First-principles data

DFT-PBEsol run on a single F adatom on Ru(10-10) finished: closest Ru separation at the diffusion saddle point (lowest-barrier hop) = 1.92 Å, h_TS of the easiest hop (zero at the clean surface's outermost atom) = 1.91 Å, Bader charge at the transition state of the lowest-barrier hop = -0.59 e, absolute Hirshfeld spin moment of the adatom at the saddle point of the easiest hop = 0.00 μ_B
r²SCAN on r²SCAN+rVV10 geometries run on structurally distorted (100)-oriented cubic TaN with a bare surface, surface Ta atom (bonded to H and 5 N; 0.6 Å below the adsorbate-free surface's top heavy atom; one of 3 alike) beside intact adsorbed SiH3(NiPr2), adsorption density 0.65 nm⁻² (remark: the thin slab distorts; the surface is metastable, as it has a lower form; at best metastable, as a reacted form is lower) finished: atoms-in-molecules (AIM) charge on Ta in the ground state = 1.74 e, Bader charge on core-ionised Ta, counting the hole's positive charge = 1.23 e, CLS_max − CLS_min for Ta 4f7/2 over like atoms (initial state) = 0.08 eV
DFT-r2SCAN run on carbon on the oxygen site near the interface of a-HfO2 on a-InGaZn4O7, 6.2 Å into the a-InGaZn4O7 from interface 1 (remark: one site in one model; one charge is only metastable; the glass itself may hold the carrier; includes a wider rearrangement of the stack; an unsure charge correction; the same calculation in HSE06 missed its lab check) finished: thermodynamic charge-state transition energy (+6/+4) measured from the valence band top of amorphous InGaZn4O7 = 2.01 eV
HSE06 on r²SCAN geometries run on amorphous In-Ga-Zn-O (In:Ga:Zn = 1:1:2), O atom (neighbours Ga at 1.76 Å (which has 3 O), Zn at 1.97 Å (4 O), Zn at 2.02 Å (5 O); 2.72 Å from the defect) at an O vacancy holding one H (charge +1; as H on metal; the missing O was bonded to 2 Ga and 1 Zn; nearest metals Ga at 1.7 Å, Zn at 2.1 Å, Ga at 2.4 Å, Zn at 3.5 Å and Zn at 3.6 Å) (remark: such values missed their lab check; a learned potential made the glass) finished: C_Q(¹⁷O) = -4.34 MHz, EFG asymmetry parameter η = 0.23
r²SCAN ΔSCF on r²SCAN+rVV10 geometries run on amorphous SiO2 surface at a coverage of 4.1 F atoms per nm², C atom (bonded to 2 H, N and C; C-N 1.46 Å, C-C 1.52 Å; one of 7 alike) of intact adsorbed Hf(NEt2)4, adsorption density 0.69 nm⁻² (remark: its lab check passed, but had no case like this; one small patch, and a learned potential made the glass; the surface is metastable, as it has a lower form) finished: binding energy E_b of the carbon 1s level with respect to the vacuum level of the surface without adsorbates (calibrated to one measured line) = 291.14 eV
r²SCAN on HSE06 geometries run on GaP (gallium monophosphide), Cu dopant on a Ga site, charge -1, spin 1/2, about C1 symmetry, nucleus: Cu with 4 P at 2.29 to 2.30 Å, part of the defect and with the most spin finished: atomic spin population (Voronoi partitioning) = 0.264 electrons
optB88-vdW//rev-vdW-DF2 run on TaF5 adsorbed on Al-terminated Al3Ta(110) precovered with 17.2 H per nm², 1.4 nm² cell (remark: the same calculation in rev-vdW-DF2 missed its lab check on clean surfaces; the surface itself rearranges; the search may have missed a lower arrangement of the layer; may include a further rebuilding of the surface; it binds differently on the clean surface) finished: ΔE_ads relative to the clean surface (positive = weaker adsorption) = 0.90 eV
optB86b-vdW run on bilayer of WSiGeN4 (N-Ge-N-W-N-Si-N from the bottom) on MoSi2N4 in AbBcBbA BaAcAaB stacking, stacking written from the bottom layer up, anion sites capitalized, lattice mismatch fully accommodated by strain (remark: not checked against measurements) finished: vertical distance between the nearest atomic planes of adjacent layers = 2.844 Å, potential step ΔV (upper minus lower vacuum) = 612.0 mV, interlayer shear frequency ω_S in the rigid-layer model = 21.3 cm^-1, interlayer breathing mode of rigid layers = 31.1 cm^-1
PBEsol ΔSCF on r²SCAN+rVV10 geometries run on bare, unpassivated (-111) surface of the monoclinic polymorph of HfO2, surface O atom (bonded to 2 Hf, and to C of the adsorbate; level with the adsorbate-free surface's top heavy atom) beside intact adsorbed dicobalt hexacarbonyl tert-butylacetylene, adsorption density 0.76 nm⁻² (remark: its lab check passed, but had no case like this; at best metastable, as a reacted form is lower) finished: binding energy E_b of the oxygen 1s level with respect to the vacuum level of the surface without adsorbates (calibrated to one measured line) = 536.80 eV, O 1s CLS relative to the substrate component = 1.14 eV
HSE06-D3(BJ)//r²SCAN+rVV10 run on clean Si(001)-2×1, reaction AlCl3(g) → AlCl2* + Cl* (dissociative adsorption; the two halves go to the two atoms of one dimer) at whichever two nearby dimer atoms give the lowest path (bare Si and bare Si), 2.36 nm² cell (remark: r2SCAN+rVV10 missed its lab check on barriers; the saddle may be that of another motion) finished: E_a (from the adsorbed state) = 0.21 eV, ΔE‡ relative to separated reactants = -2.13 eV, reverse barrier height = 0.03 eV
ωB97X-D3(BJ) run on transition state of the gas-phase ligand exchange Ru(EtCp)(dmpd) + AlCl3 → Ru(dmpd)Cl + Al(EtCp)Cl2, singlet path, step 1 of 2; dmpd: 2,4-dimethylpentadienyl finished: absolute value of the imaginary frequency = 78 cm^-1, Hirshfeld fragment charge (first reactant) = 0.36 e
DFT-HSE06 run on GaN (gallium mononitride), Li dopant on a Ga site next to a P dopant on a N site, charge +1, spin 1/2, about C1 symmetry, nucleus: Ga with 3 N at 1.92 to 1.95 Å and 1 P at 2.33 Å, 2.33 Å from the atom with the most spin, mean of 2 alike (remark: this charge is never the stable one; the isotropic part lacks core polarization) finished: Fermi contact term for ⁶⁹Ga = 9.06 MHz, ⁶⁹Ga anisotropic hyperfine parameter b (A∥ = a + 2b) = 11.7 MHz
PBEsol ΔSCF on r²SCAN+rVV10 geometries run on hydroxylated α-Al2O3(0001), with 15.3 bridging OH per nm², C atom (bonded to H and 2 C; one of 6 alike) of intact adsorbed Mg(EtCp)2, coverage 0.73 per nm² (remark: its lab check passed, but had no case like this; partly dissociated, with a bond stretched by over 18%) finished: binding energy E_b of the carbon 1s level with respect to the vacuum level of the surface without adsorbates (calibrated to one measured line) = 286.92 eV
r²SCAN+rVV10//rev-vdW-DF2 run on reaction H2* → 2 H* on Ni/Si-terminated NiSi(010) (axes b < a < c) (remark: the same calculation in rev-vdW-DF2 missed its lab check) finished: barrier height from the adsorbed reactant to the transition state = 0.33 eV, transition-state energy relative to the gas-phase reactant = 0.14 eV
PW6B95-D3(BJ)//ωB97X-D3(BJ) run on gas-phase proton-transfer reaction VOCl3 + H2O2 → VO(OOH)Cl2 + HCl (remark: the same calculation in ωB97M-V missed its lab check on activation energies) finished: enthalpy barrier at 298 K with respect to the free reactants on the singlet potential energy surface = 47.1 kJ/mol
DFT-HSE06 run on InAl3As4 [P-43m], Pt on Al's site, an ordered alloy finished: max. stable charge state q = 1 e, lowest value of q among the stable charge states = -2 e
harmonic transition-state theory on RPBE//rev-vdW-DF2 run on TaCl5* → TaCl4* + Cl* elementary reaction on Si-terminated TaSi2 ((10-12) facet) with an Cl precoverage of 7.9 per nm², cell cross-section 1.53 nm^2 (remark: the layer has a lower arrangement that the search missed; the saddle has no imaginary mode on a rigid slab; the surface itself rearranges; counts from the reactant's rearranged layer; the top may be too high, as its layer is in a higher form than the reactant's; may include a further rebuilding of the surface; may be too fast, as any rise to the separated fragments isn't counted) finished: log10 of the reactive sticking probability at 300 °C, assuming no blocking by the layer = -37.1
DFT-r2SCAN run on NaCl [Fm-3m], in tension along [100], other stresses relaxed (remark: on a k-mesh that may miss the band edges; past the first instability in r2SCAN) finished: calculated energy gap E_g at tensile strain ε = 10.6% = 5.69 eV, calculated energy gap E_g at tensile strain ε = 11.2% = 5.68 eV, calculated energy gap E_g at tensile strain ε = 11.9% = 5.66 eV, calculated energy gap E_g at tensile strain ε = 12.5% = 5.65 eV, calculated energy gap E_g at tensile strain ε = 13.1% = 5.64 eV, calculated energy gap E_g at tensile strain ε = 13.8% = 5.62 eV
DFT-HSE06 run on trigonal lithium metaniobate, H interstitial (remark: a lower state may be missing; the host's gap is unsure; not checked against measurements) finished: donor level (+1/0) below E_c = 0.62 eV
rev-vdW-DF2//r²SCAN+rVV10 run on H/InN(0001), reaction H* + H* → H2(g) (recombinative desorption) at two neighbouring top atoms (In-H and In-H), H on 3 of every 4 surface atoms, 1.30 nm² slab cell (remark: r2SCAN+rVV10 missed its lab check on barriers) finished: E_act = 1.05 eV
r²SCAN+rVV10 run on amorphous silicon oxycarbide with 9% C and no H (modelled as Si42C10O64), reaction Si-O + CH3OH → Si-OCH3 + H-O of one molecule with one Si-O bond, at one 1.63 Å bond picked as typical, with the attacked Si bonded to 4 O, and the leaving O to 2 Si at an angle of 134° to the bond, before the molecule comes (remark: the glass is a bond-switching model) finished: partial charge of the attacked silicon from Bader analysis = 3.26 e, Bader charge q(O) of the leaving atom = -1.63 e
DFT-r2SCAN run on amorphous In-Ga oxide (In:Ga = 3:1), In atom (bonded to 5 O; 3.88 Å from the defect) at interstitial H (charge -1; as a hydroxyl; nearest metals Ga at 2.4 Å, In at 2.4 Å, In at 2.5 Å, In at 2.7 Å and In at 3.5 Å) (remark: not checked against measurements; a learned potential made the glass; metals trap two of the electrons, and in HSE06 such forms are almost never as stable as charge +1; includes a lasting rearrangement of the glass; without the cell's charged background, about 0.2 eV higher per unit of positive charge; with the core hole its sign may differ) finished: initial-state In 1s binding energy relative to the average for indium in the defect-free film = 0.32 eV, In 1s binding energy shift in the initial-state approximation, relative to the same atom without the defect = 0.17 eV
DFT-r2SCAN run on rutile tin(IV) oxide, vacancy-mediated Ge diffusion on the Sn sublattice, path: the lowest for long-range travel, charge -4 (remark: depends on the cell's size; a rival form or path lies close; not checked against measurements) finished: migration barrier at a hydrostatic volumetric strain of -1.5% = 2.901 eV, migration barrier at a hydrostatic volumetric strain of +1.5% = 2.484 eV, diffusion barrier at -2% equibiaxial strain in the (001) plane = 3.139 eV, diffusion barrier at +2% equibiaxial strain in the (001) plane = 2.221 eV, E_m under [100] uniaxial stress at -1% strain (most favourable orientation) = 2.724 eV, E_m under [100] uniaxial stress at +1% strain (most favourable orientation) = 2.635 eV
DFT-r2SCAN run on rutile germanium oxide [P4_2/mnm, No. 136], Rh dopant on a Ge site, global-minimum configuration found for each charge state (remark: the supercell may bias an open shell's anisotropy; not checked against measurements) finished: dΔE_f/dε for (001) in-plane biaxial strain (positive in tension), q = +1, ε_F = 0 at the VBM = -37 meV/%, dE^f/dε under [100] uniaxial tension, charge state +1, E_F = E_V = -10 meV/%